Calculated properties

We ran r²SCAN+rVV10 on non-crystalline As13Se56S31 (remark: a learned potential made the glass) and found that its mass density is 3.623 g/cc, its elastic modulus is 11.100 GPa, its mean coordination number (MCN) is 2.127, its average bond distance is 2.298 Å and its formation energy relative to the pure elements is 0.056 eV atom⁻¹.